Simulation summary

Q: What does DFT-PBEsol give for the (010) facet of AuPdSn8 (space group C222) (11.6 Å thin film)?
A: The calculated bandgap energy is 0.00 eV.

Q: What does DFT (LDA) give for La3Y3Nb2O14 (space group C2)?
A: The calculated bandgap energy is 2.91 eV.

Task: estimate the HSE06@PBE result for the (110) facet of zincblende cadmium telluride (space group F-43m) (4.6 Å thin film).
Answer: calculated bandgap energy 2.68 eV
Measurements on bulk CdTe (F-43m) find a band gap of 1.5 eV (bulk).

Task: estimate the HSE06@PBE result for indium sulfide (space group R-3c).
Answer: calculated bandgap energy 1.46 eV
Measurements on In2S3 (β, I41/amd) find a band gap of 2.1 eV (indirect).